La-Y-Ag-Zn compound LaYAg3Zn (#8), +2% (100) biaxial strain
functional: GGA-PBEsol
density of states within about 0.2 eV of the Fermi energy: 0.725 states/eV per atom
strain energy: 3.978 meV/atom
mean biaxial stress (tension positive): 1.534 GPa

Mn4Co5 (I4/mmm), +3.6% uniaxial strain along [100], other dimensions held
functional: GGA-PBEsol
density of states within about 0.2 eV of the Fermi energy: 1.270 states/eV per atom
degree of spin polarisation around EF: 23.02 %
maximum site-projected spin moment: 2.556 Bohr magnetons
strain energy: 8.810 meV/atom
applied uniaxial stress (σ > 0 for tension): 7.302 GPa

Ir-Al compound Ir7Al (#225)
functional: WC
density of states within about 0.2 eV of the Fermi energy: 0.772 states/eV per atom

Hf3Fe4Al (R-3m)
functional: DFT-LDA
density of states within about 0.2 eV of the Fermi energy: 0.953 states/eV per atom